Calculated properties

With RPBE on rescaled rev-vdW-DF2 geometries, we obtain for a single iridium atom substituted into the palladium lattice 1.9 Å beneath the (100) face (remark: the same calculation in rev-vdW-DF2 missed its lab check on pure metals) an E_f(Ir_Pd) with respect to solid Ir and Pd of 0.42 eV and a seg. energy (ref. like site at depth 3.9 Å, negative favors this site) of 0.03 eV.
Calculations on a Ga atom (bonded to 6 O; to 5 O without the defect; 2.49 Å from the defect) at interstitial H (charge -1; as a hydroxyl; nearest metals Ga at 2.5 Å, Ga at 2.5 Å, Ga at 2.5 Å, Ga at 2.6 Å and In at 2.8 Å) in amorphous indium-gallium oxide (1:2 In:Ga) with LAK on r2SCAN geometries (remark: such values missed their lab check; a learned potential made the glass; metals trap two of the electrons, and in HSE06 such forms are almost never as stable as charge +1; includes a lasting rearrangement of the glass) yield a ⁷¹Ga quadrupolar coupling constant C_Q of -19.5 MHz.
With r2SCAN ΔSCF on r2SCAN+rVV10 geometries, we obtain for an N atom (bonded to H and 2 C, and to Ru of the surface) of intact adsorbed HNEtMe on Ru(0001) with one hcp-bound O atom per four top-layer Ru atoms (2×2 periodicity) (adsorbate coverage of 0.99 per nm²) (remark: its lab check passed, but had no case like this) a BE(N 1s) relative to the Fermi edge with single-line experimental calibration of 399.59 eV.
Calculations on the Cu_i-Sn_Si complex in elemental silicon (charge 0, spin 1/2, about C2v symmetry, nucleus: Si with 4 Si at 2.36 to 2.39 Å and 1 Cu at 2.44 Å, 2.44 Å from the atom with the most spin, mean of 2 alike) with r2SCAN on HSE06 geometries (remark: probably depends on the cell's size) yield a spin density integrated over the atom's Voronoi cell of 0.019 electrons.
With DFT-r2SCAN, we obtain for Ba on Hf's site next to interstitial F in monoclinic HfO2 [P21/c] (in its lowest form at each charge) (remark: not checked against measurements) a relaxation volume ΔV_rel of the -1 charge state, Fermi energy at the valence band edge of 18.9 Å3, a relaxation volume at charge -1, Fermi level at the bottom of the conduction band of 18.1 Å3, a rate of change of the formation energy with equibiaxial tensile strain in (001), charge -1, Fermi level at the top of the valence band of -463 meV/% and a strain sensitivity of the charged-state formation energy at the VBM, q = -1, uniaxial tensile stress along [100], signed per unit tensile strain of -123 meV/%.
Calculations on an O atom (bonded to 3 Ga; 2.46 Å from the defect) at interstitial H (charge -1; as a hydroxyl; nearest metals Ga at 2.4 Å, Ga at 2.6 Å, Ga at 2.7 Å, Ga at 2.7 Å and Ga at 2.8 Å) in amorphous indium-gallium oxide (1:5 In:Ga) with DFT-r2SCAN (remark: such values missed their lab check; a learned potential made the glass; metals trap two of the electrons, and in HSE06 such forms are almost never as stable as charge +1) yield a ¹⁷O NMR quadrupolar coupling parameter C_Q of 4.94 MHz and an EFG asymmetry parameter η of 0.54.
Calculations on the reaction CO2* → CO* + O* on Ru/Si-terminated CsCl-type RuSi(110) precovered with 6.2 CO per nm² (slab area 0.97 × 10⁻¹⁴ cm² per cell) with optB88-vdW//rev-vdW-DF2 (remark: the same calculation in rev-vdW-DF2 missed its lab check on clean surfaces' barriers; any barrier to entering the layer is left out) yield a transition-state energy relative to the gas-phase reactant of 0.04 eV.
With RPBE on r2SCAN+rVV10 geometries, we obtain for a wurtzite-structured Al0.86B0.14N(0001) thin film with nitrogen-terminated WN(0001) top and bottom electrodes shorted together (thickness 8 cation layers, zigzag-chain ordering of the minority cation, WN in the NiAs structure strained to the film's in-plane lattice, single domain, abrupt interfaces) (remark: the same calculation in HSE06 missed its lab check; the electrode is strained by up to 5.5%; an electrode reconstructed) an electron barrier Φe at the interface with negative bound polarization charge of 3.75 eV, an electron Schottky barrier height with polarization pointing toward the interface of 4.20 eV, a hole Schottky barrier height with polarization pointing away from the interface of 0.83 eV and a hole injection barrier at the electrode to which the polarization points of 0.38 eV.